DFT results

With r2SCAN with semicore states, we obtain for an O atom (bonded to 1 In, 2 Ga and 1 Zn at 1.91 to 2.34 Å) in a-InGaZnO$_{4}$ obtained at a quenching rate of 270 K ps⁻¹ (non-defective cell, melt-quench realization 4) (remark: such values missed their lab check; a learned potential made the glass) a quadrupole coupling C_Q of ¹⁷O of 2.33 MHz.